First-principles data

[DFT (r2SCAN)] diamond cubic silicon (Fd-3m), defect pair of a substitutional tellurium dopant and an interstitial oxygen atom, charge +2, C1 but nearly Cs symmetry, local vibrational mode: the highest of 2, an asymmetric Si-O-Si stretch: harmonic wavenumber = 1149 cm-1, harmonic wavenumber (64-site cell, one k-point) = 1132 cm-1, harmonic wavenumber (¹⁸O in place of ¹⁶O at the defect's O) = 1097 cm-1
[r2SCAN+rVV10] (101) surface of α-cristobalite SiO2 with 4.9 Q³ silanols/nm², gain peak (mostly the bend of CH bonded to two C) in the infrared difference spectrum (after less before, reacting groups only, field normal to the surface, 20 cm-1 line width) of the step O-H* + SiPh(OMe)3 → O-SiPh(OMe)2* + MeOH, A_cell = 1.6 nm² (remark: such values missed their lab check in r2SCAN+rVV10; the product may have lower forms): harmonic wavenumber = 1459 cm-1